First-principles data

When an O atom (bonded to 2 Ga and 2 Zn at 1.87 to 2.11 Å) in amorphous InGaZnO₄ generated with a cooling rate of 3 K/ps (defect-free, quenched sample 1) is calculated with r2SCAN with semicore states (remark: such values missed their lab check; a learned potential made the glass), the ¹⁷O NMR quadrupolar coupling parameter C_Q is 4.87 MHz.